DFT results

PdNi$_2$Ga [P4/mmm, No. 123], at the lattice parameters of PdNi$_2$Al by rMS-RPBEl → electronic density of states near the Fermi level (within about 0.2 eV) 0.572 states/eV per atom, mean carrier speed at the Fermi energy 3.150 10⁵ m/s, degree of spin polarisation around E$_F$ -61.92 %, highest spin moment of any atom 0.465 μ_B